* TaNbBeB [Amm2]: DFT-r2SCAN mean interband ε2 from 800 to 2500 nm 21
* C2H6ClN5 [P212121]: r2SCAN+rVV10 energy above hull 335 meV/atom, cohesive energy 3.97 eV/atom, density 1.53 g/cm³
* CaYNi [Cmcm]: DFT-r2SCAN elastic constant (C44) 30.2 GPa, elastic constant (C55) 17.9 GPa, elastic constant (C66) 18.2 GPa
* MgZrIn6 [P4/mmm]: DFT-r2SCAN interband ε2 (0.5 eV) 131, interband ε2 (0.75 eV) 102, interband ε2 (1 eV) 63, interband ε2 (1.25 eV) 54, interband ε2 (1.5 eV) 43, interband ε2 (2 eV) 28
* UPd2Al3 [P6/mmm]: DFT-r2SCAN mean Bader basin volume (U) 22.1 Å³, mean Bader basin volume (Pd) 24.5 Å³, mean Bader basin volume (Al) 11.7 Å³
* TlPbPS4 [Pnma]: r2SCAN+rVV10 electron mass (along c) 0.50 m_e, electron mass (along b) 0.53 m_e, electron mass (along a) 0.60 m_e
* C6H12MnO14P2 [P-1]: r2SCAN+U+rVV10 bulk over shear modulus 1.68, longitudinal sound speed 4.46 km/s, transverse sound speed 2.57 km/s, mean sound speed 2.85 km/s, Debye temperature 404 K, minimum lattice thermal conductivity 1.2 W/(m K)
* Y4Au3In [P4/mmm]: DFT-r2SCAN states at Fermi level with spin-orbit coupling 0.58 per eV per atom
* LaPt4Zn [Cmmm]: DFT-r2SCAN unscreened plasma energy of free electrons 5.27 eV, least unscreened plasma energy over polarisations 4.60 eV, plasmonic quality −ε1/ε2 at 633 nm 0.04, sunlight absorbed by an opaque piece 40 %, daylight through a 10 nm film 22 %, mean interband ε2 from 800 to 2500 nm 30
* La3Mg3IrIn2 [P-62m]: DFT-r2SCAN net spin moment (with spin-orbit coupling) 0.71 μB per formula unit
* AgHgSbSe2 [P21/m]: DFT-HSE06 computed least direct gap 0.74 eV, computed band gap with spin-orbit coupling 0.34 eV, computed least direct gap with spin-orbit coupling 0.72 eV
* Nd2Tl [P63/mmc]: DFT-r2SCAN unscreened plasma energy of free electrons 2.77 eV, least unscreened plasma energy over polarisations 2.67 eV, lowest plasmon 11.42 eV, sunlight absorbed by an opaque piece 47 %, daylight through a 10 nm film 26 %, width of hyperbolic range 0.00 eV